{"formula": "4H-SiC", "case": "V_Si-F_i associate, on the quasi-cubic site of Si, net spin 1 μB at charge -2 and 0 μB at charge -3", "xc": "DD-r2SCAN + one-dimensional multiphonon theory with HSE06 coupling", "remark": "such values missed their lab check badly, and real capture can be far faster", "direct multiphonon capture cross-section at 300 K (electron capture at charge -2) [cm²]": 4.9e-19}
{"formula": "wurtzite ZnO", "sg": "P63mc", "case": "Au on Zn's site, net spin 1 μB at charge 0 and 0 μB at charge -1", "xc": "HSE06 + one-dimensional multiphonon theory", "remark": "such values missed their lab check badly, and real capture can be far faster", "direct multiphonon capture cross-section at 300 K (electron capture at charge 0) [cm²]": 2e-14, "direct multiphonon capture cross-section at 150 K (electron capture at charge 0) [cm²]": 3.2e-14, "direct multiphonon capture cross-section at 450 K (electron capture at charge 0) [cm²]": 1.4e-14, "direct multiphonon capture coefficient at 300 K (electron capture at charge 0) [cm³/s]": 4.7e-07, "activation energy of the capture cross-section near 300 K (electron capture at charge 0) [eV]": -0.02}
{"formula": "rutile SnO2", "sg": "P4_2/mnm", "case": "Tc_Sn defect, net spin 1 μB at charge +2 and 2 μB at charge +1", "xc": "HSE06 + one-dimensional multiphonon theory", "remark": "such values missed their lab check badly, and real capture can be far faster", "direct multiphonon capture cross-section at 300 K (hole capture at charge +1) [cm²]": 1.2e-18, "direct multiphonon capture cross-section at 150 K (hole capture at charge +1) [cm²]": 1.3e-19, "direct multiphonon capture cross-section at 450 K (hole capture at charge +1) [cm²]": 2.9e-18, "direct multiphonon capture coefficient at 300 K (hole capture at charge +1) [cm³/s]": 1.1e-11, "activation energy of the capture cross-section near 300 K (hole capture at charge +1) [eV]": 0.07}
{"formula": "diamond cubic Si", "sg": "Fd-3m", "case": "As on Si's site next to interstitial F, net spin 0 μB at charge +2 and 1 μB at charge +1", "xc": "HISS + one-dimensional multiphonon theory with HSE06 coupling", "remark": "one charge is never the lowest (negative U); the pair isn't bound at some charges; such values missed their lab check badly, and real capture can be far faster", "direct multiphonon capture cross-section at 300 K (hole capture at charge +1) [cm²]": 1.7e-20}
{"formula": "monoclinic HfO2", "sg": "P21/c", "case": "La on Hf's site next to interstitial Cu, net spin 0 μB at charge 0 and 1 μB at charge -1, in a metastable form at charge 0", "xc": "DD-r2SCAN + one-dimensional multiphonon theory with HSE06 coupling", "remark": "one charge is never the lowest (negative U); from an extrapolated curve; near or past the s-wave limit, so it only shows fast capture; such values missed their lab check badly, and real capture can be far faster", "direct multiphonon capture cross-section at 300 K (electron capture at charge 0) [cm²]": 5.9e-14}
{"formula": "beta-Si3N4", "case": "Ti_Si-H_i associate, net spin 1 μB at charge 0 and 0 μB at charge -1, in a metastable form at charge 0", "xc": "DD-r2SCAN + one-dimensional multiphonon theory with HSE06 coupling", "remark": "a lower electronic state was found; one vibration describes it poorly; near or past the s-wave limit, so it only shows fast capture; such values missed their lab check badly, and real capture can be far faster", "direct multiphonon capture cross-section at 300 K (electron capture at charge 0) [cm²]": 4.6e-14}
{"formula": "HfZrO4", "sg": "Pc", "case": "Y on Zr's site next to a vacancy of O, on the O site with 1 Hf + 2 Zr neighbours at a mean 2.11 Å, net spin 1 μB at charge 0 and 0 μB at charge -1, in a metastable form at charge -1", "xc": "HSE06 + one-dimensional multiphonon theory", "remark": "the pair isn't bound at some charges; such values missed their lab check badly, and real capture can be far faster", "direct multiphonon capture cross-section at 300 K (electron capture at charge 0) [cm²]": 1.6e-15, "direct multiphonon capture cross-section at 150 K (electron capture at charge 0) [cm²]": 1.9e-15, "direct multiphonon capture cross-section at 450 K (electron capture at charge 0) [cm²]": 1.5e-15, "direct multiphonon capture coefficient at 300 K (electron capture at charge 0) [cm³/s]": 1.4e-08, "activation energy of the capture cross-section near 300 K (electron capture at charge 0) [eV]": 0.00}
{"formula": "w-AlN", "case": "Mg_Al-H_i associate, net spin 1 μB at charge -1 and 0 μB at charge -2", "xc": "DD-r2SCAN + one-dimensional multiphonon theory with HSE06 coupling", "remark": "one charge is never the lowest (negative U); the pair isn't bound at some charges; from an extrapolated curve; other routes probably dominate; depends on where the coupling is taken; such values missed their lab check badly, and real capture can be far faster", "direct multiphonon capture cross-section at 300 K (hole capture at charge -2) [cm²]": 1.8e-23}
{"formula": "rutile TiO2", "case": "Au_Ti defect, net spin 0 μB at charge -1 and 1 μB at charge -2", "xc": "HISS + one-dimensional multiphonon theory with HSE06 coupling", "remark": "depends on the cell's size; the host also self-traps holes; a lower state was found; other routes probably dominate; depends on where the coupling is taken; such values missed their lab check badly, and real capture can be far faster", "direct multiphonon capture cross-section at 300 K (hole capture at charge -2) [cm²]": 1.6e-24}
{"formula": "wurtzite GaN", "sg": "P63mc", "case": "Be on Ga's site next to Zn on Ga's site, net spin 1 μB at charge -1 and 0 μB at charge -2", "xc": "DD-r2SCAN + one-dimensional multiphonon theory with HSE06 coupling", "remark": "the pair isn't bound at some charges; such values missed their lab check badly, and real capture can be far faster", "direct multiphonon capture cross-section at 300 K (electron capture at charge -1) [cm²]": 1.6e-23}
{"formula": "wurtzite BeO", "sg": "P63mc", "case": "B on Be's site, net spin 1 μB at charge -2 and 0 μB at charge -3, in a metastable form at charge -3", "xc": "HISS + one-dimensional multiphonon theory with HSE06 coupling", "remark": "it has rearranged away from the named sites; one charge is never the lowest (negative U); the repulsion is overstated; depends on where the coupling is taken; such values missed their lab check badly, and real capture can be far faster", "direct multiphonon capture cross-section at 300 K (electron capture at charge -2) [cm²]": 1.3e-20}
{"formula": "InGaZnO4", "sg": "P2/m", "case": "Si_Ga-V_Ga associate, with its cations ordered, net spin 1 μB at charge -1 and 0 μB at charge -2, in a metastable form at charge -1", "xc": "r2SCAN + one-dimensional multiphonon theory with HSE06 coupling", "remark": "one charge is never the lowest (negative U); from an extrapolated curve; near or past the s-wave limit, so it only shows fast capture; depends on where the coupling is taken; such values missed their lab check badly, and real capture can be far faster", "direct multiphonon capture cross-section at 300 K (hole capture at charge -2) [cm²]": 7.5e-14}
{"formula": "β-Ga2O3", "sg": "C2/m", "case": "vanadium (V, which isn't a vacancy) on Ga's site, on the Ga site with 6 O neighbours at a mean 2.00 Å, net spin 1 μB at charge +1 and 2 μB at charge 0", "xc": "r2SCAN + one-dimensional multiphonon theory with HSE06 coupling", "remark": "from an extrapolated curve; other routes probably dominate; depends on where the coupling is taken; such values missed their lab check badly, and real capture can be far faster", "direct multiphonon capture cross-section at 300 K (electron capture at charge +1) [cm²]": 3.7e-21}
{"formula": "corundum (Al2O3)", "case": "Fe_i defect, net spin 1 μB at charge -1 and 2 μB at charge -2", "xc": "HSE06 + one-dimensional multiphonon theory", "remark": "one charge is never the lowest (negative U); the spin is unsure; a lower electronic state was found; the carrier changes its orbital on the way; one vibration describes it poorly; from an extrapolated curve; such values missed their lab check badly, and real capture can be far faster", "direct multiphonon capture cross-section at 300 K (electron capture at charge -1) [cm²]": 2.4e-24, "direct multiphonon capture cross-section at 450 K (electron capture at charge -1) [cm²]": 2.3e-21, "direct multiphonon capture coefficient at 300 K (electron capture at charge -1) [cm³/s]": 4.4e-17}
{"formula": "rutile GeO2", "case": "N_O defect, net spin 1 μB at charge +2 and 0 μB at charge +1, in a metastable form at charge +2", "xc": "HISS + one-dimensional multiphonon theory with HSE06 coupling", "remark": "one charge is never the lowest (negative U); the carrier changes its orbital on the way; other routes probably dominate; such values missed their lab check badly, and real capture can be far faster", "direct multiphonon capture cross-section at 300 K (electron capture at charge +2) [cm²]": 3.2e-18}
{"formula": "monoclinic ZrO2", "sg": "P2_1/c", "case": "C_O defect, on the O site with 3 Zr neighbours at a mean 2.09 Å, net spin 1 μB at charge +1 and 0 μB at charge 0, in a metastable form at charge 0", "xc": "r2SCAN + one-dimensional multiphonon theory with HSE06 coupling", "remark": "one charge is never the lowest (negative U); the host also self-traps holes; other routes probably dominate; such values missed their lab check badly, and real capture can be far faster", "direct multiphonon capture cross-section at 300 K (hole capture at charge 0) [cm²]": 9.3e-23}